Simulation summary

GLLB-SC run on HfZr3O8 (P-4m2), +2.4% uniaxial strain along [110] (remark: doubtful) finished: directionally averaged hole effective mass (harmonic mean) = 1.672 mₑ
DFT-PBEsol run on Rb2K3Cl5 (C2/m), +2.4% biaxial strain in the (010) plane, other dimensions held finished: directionally averaged hole effective mass (harmonic mean) = 1.433 mₑ, strain-induced change in total energy = 2.725 meV per atom, average in-plane normal stress (+ tensile, − compressive) = 1.026 GPa
DFT (LDA) run on Cd4TeS3 (P-43m), uniaxial strain ∥ [111]: +0.8% finished: directionally averaged hole effective mass (harmonic mean) = 0.171 mₑ, strain-induced change in total energy = 0.340 meV per atom, applied uniaxial stress (σ > 0 for tension) = 0.517 GPa
DFT-r2SCAN run on WMoS2Te2 (Cm) finished: directionally averaged hole effective mass (harmonic mean) = 1.351 mₑ
DFT-PBEsol run on rutile tin dioxide (P4_2/mnm) finished: directionally averaged hole effective mass (harmonic mean) = 1.390 mₑ
mBJ run on Mg2SnSiO6 (Cm) (remark: doubtful) finished: directionally averaged hole effective mass (harmonic mean) = 4.913 mₑ
DFT-PBEsol run on aluminum tantalum niobium oxide (Al2TaNbO8) (Pnc2), +1.5% equibiaxial strain in (100) finished: directionally averaged hole effective mass (harmonic mean) = 1.440 mₑ, strain-induced change in total energy = 5.419 meV per atom, average in-plane normal stress (+ tensile, − compressive) = 5.974 GPa
DFT-PBE run on Li2AsPS6 (Cm), +1% equibiaxial strain in (100) (remark: doubtful) finished: directionally averaged hole effective mass (harmonic mean) = 1.162 mₑ
DFT-PBEsol run on PbCdSSe (R3m) finished: directionally averaged hole effective mass (harmonic mean) = 0.423 mₑ
DFT-PBEsol run on silica (C2) (remark: doubtful) finished: directionally averaged hole effective mass (harmonic mean) = 4.647 mₑ
DFT-PBEsol run on barium strontium hafnium oxide (BaSrHf2O6) (P4/mmm), uniaxial strain ∥ [110]: +1% finished: directionally averaged hole effective mass (harmonic mean) = 1.196 mₑ, strain-induced change in total energy = 1.101 meV per atom, applied uniaxial stress (σ > 0 for tension) = 2.515 GPa
DFT (LDA) run on titanium orthosilicate (P-6m2) (remark: doubtful) finished: directionally averaged hole effective mass (harmonic mean) = 1.667 mₑ
DFT-PBE run on Pb5STe4 (I4/mmm) finished: directionally averaged hole effective mass (harmonic mean) = 0.141 mₑ
DFT-PBEsol run on strontium tin titanium oxide (SrSnTi2O6) (P4/mmm) (remark: doubtful) finished: directionally averaged hole effective mass (harmonic mean) = 0.805 mₑ
DFT-PBE run on SbNi2AlO6 (R3), +2% biaxial strain in the (0001) plane, other dimensions held (remark: doubtful) finished: directionally averaged hole effective mass (harmonic mean) = 5.744 mₑ
DFT-PBE run on copper diphosphide (P2_1/c), [010]–[001] shear strain: +2.25% (remark: doubtful) finished: directionally averaged hole effective mass (harmonic mean) = 0.414 mₑ
DFT-PBE run on yttrium scandium indium nitride (YScInN3) (P3m1) (remark: doubtful) finished: directionally averaged hole effective mass (harmonic mean) = 0.419 mₑ
revPBE run on BaPt2Te3 (P41212) (remark: doubtful) finished: directionally averaged hole effective mass (harmonic mean) = 1.810 mₑ
DFT-PBEsol run on NaCuCl2 (Amm2) finished: directionally averaged hole effective mass (harmonic mean) = 1.753 mₑ
DFT-PBE run on α-quartz germanium dioxide (P3_221), +1.5% equibiaxial strain in (11-20) (remark: doubtful) finished: directionally averaged hole effective mass (harmonic mean) = 5.234 mₑ
DFT-r2SCAN run on Y2NBr3 (Ibam) finished: directionally averaged hole effective mass (harmonic mean) = 0.666 mₑ
LDA (VWN) run on lithium tantalum niobium oxide (Li2TaNbO6) (P4/m) (remark: doubtful) finished: directionally averaged hole effective mass (harmonic mean) = 1.928 mₑ
DFT-r2SCAN run on platinum disulfide, nanosheet, in-plane strain: +1%, biaxial (remark: doubtful) finished: directionally averaged hole effective mass (harmonic mean) = 0.763 mₑ
DFT-PBEsol run on InGaZnO4 (R3m), -1.5% uniaxial strain along [0001] (remark: doubtful) finished: directionally averaged hole effective mass (harmonic mean) = 1.029 mₑ
DFT-PBEsol run on GeSiO4 (Cm), (100) plane strained biaxially by -3%, remaining dimensions unchanged (remark: doubtful) finished: directionally averaged hole effective mass (harmonic mean) = 4.601 mₑ
DFT-PBEsol run on Mg2Zn2Se3Te (Pm) finished: directionally averaged hole effective mass (harmonic mean) = 0.287 mₑ
PBE+D3(BJ) run on CdHgPCl (Pmm2), +2.4% equibiaxial strain in (010) (remark: doubtful) finished: directionally averaged hole effective mass (harmonic mean) = 0.521 mₑ
DFT-PBEsol run on gallium aluminum phosphide (Ga4AlP5) (R3m), [11-20]–[1-100] shear strain: +6.75% finished: directionally averaged hole effective mass (harmonic mean) = 0.235 mₑ, strain-induced change in total energy = 16.09 meV per atom, τ = 3.770 GPa
GLLB-SC run on quartz-type gallium phosphate, +3.6% equibiaxial strain in (0001) (remark: doubtful) finished: directionally averaged hole effective mass (harmonic mean) = 5.720 mₑ
WC run on LiInSe2 (Pna21), -2% biaxial strain in the (010) plane finished: directionally averaged hole effective mass (harmonic mean) = 0.470 mₑ, strain-induced change in total energy = 3.136 meV per atom, average in-plane normal stress (+ tensile, − compressive) = -0.920 GPa
DFT-r2SCAN run on SiGe5N8 (I-4), +2% biaxial strain in the (001) plane, other dimensions held (remark: doubtful) finished: directionally averaged hole effective mass (harmonic mean) = 1.529 mₑ
PBE+D3(BJ) run on Ga2TeSe (P3m1), -1.6% uniaxial strain along [11-20] (remark: doubtful: the gap is so narrow that the bands may be inverted) finished: directionally averaged hole effective mass (harmonic mean) = 0.118 mₑ